{"formula": "non-crystalline In–Ga–Zn oxide with [In]:[Ga]:[Zn] = 5:1:6", "case": "O atom (neighbours In at 2.10 Å (which has 4 O), Zn at 2.14 Å (5 O), In at 2.16 Å (5 O), Zn at 2.24 Å (5 O)), pristine, quenched model 2, 1 eV broadening, energies calibrated against the measured ZnO peak", "xc": "r2SCAN with a full core hole", "remark": "not checked against measurements; a learned potential made the glass", "cross section at the 1st of 2 maxima in the O K-edge NEXAFS spectrum [Mb]": 1.03, "O K-edge XAS peak cross-section (peak 2 of 2) [Mb]": 0.81}
{"formula": "amorphous Ga2O3", "case": "O atom (neighbours Ga at 1.83 Å (which has 4 O), Ga at 1.87 Å (5 O), Ga at 2.19 Å (5 O)), defect-free, quenched sample 3, 1 eV broadening, energy scale calibrated to ZnO's measured peak", "xc": "LAK with a full core hole on r2SCAN geometries", "remark": "such values missed their lab check; a learned potential made the glass", "leading-edge position of the O K-edge XAS at σ_abs = 0.25 Mb [eV]": 532.03, "O K-edge absorption centroid position in the 528–548 eV window [eV]": 538.87, "O K-edge XAS peak position (1st of 5 peaks) [eV]": 534.8, "E_peak (O K-edge XAS, 2nd of 5 peaks) [eV]": 540.3, "O K-edge XAS peak energy E_peak (3rd of 5) [eV]": 542.6, "O K-edge XAS peak position (4th of 5 peaks) [eV]": 545.3}